Crystal, System, Theory, Remark, Result
"bare tetragonal SrTiO3(001), TiO2-ended", "ordered monolayer of the carboxylic acid C11H5F17O2 (R-COOH → RCOO* + H*, R = 1H,1H,2H,2H-perfluorodecyl, H* on a surface anion)", BEEF-vdW on rev-vdW-DF2 geometries, this kind of calculation missed its lab check, "packing density with the lowest energy per molecule among 1.65, 2.2 and 3.3 3.30 molecules/nm²"
bare Al(111) substrate, "ordered monolayer of the carboxylic acid C7H6O2 (R-COOH → RCOO* + ½ H2, R = phenyl)", rev-vdW-DF2, this kind of calculation missed its lab check, "packing density with the lowest energy per molecule among 3.63, 4.15 and 4.84 4.84 molecules/nm²"
bare rutile GeO2(110), "ordered monolayer of the amine C8H19N (R-NH2 → RNH2*, R = octyl)", BEEF-vdW on rev-vdW-DF2 geometries, "this kind of calculation missed its lab check; sensitive to the slab's thickness; at one density or more, not every molecule is bonded to the surface", "packing density with the lowest energy per molecule among 2.8, 3.74 and 4.2 2.80 molecules/nm²"
bare Ru(10-10), "ordered monolayer of the carboxylic acid C9H18O2 (R-COOH → RCOO* + ½ H2, R = octyl)", rev-vdW-DF2, this kind of calculation missed its lab check, "surface coverage giving the lowest energy per molecule, out of 3.49 and 4.36 4.36 molecules/nm²"